Simulation summary

Task: estimate the PBEsol result for Sc7GaN8 [Cmmm] (remark: without LO-TO splitting).
Answer: highest phonon wavenumber at q = 0 (without LO–TO splitting) 647 1/cm

Q: What does r2SCAN give for CdMgSSe [P3m1] (at 2 GPa) (remark: without LO-TO splitting)?
A: The highest phonon wavenumber at q = 0 (without LO–TO splitting) is 345 1/cm.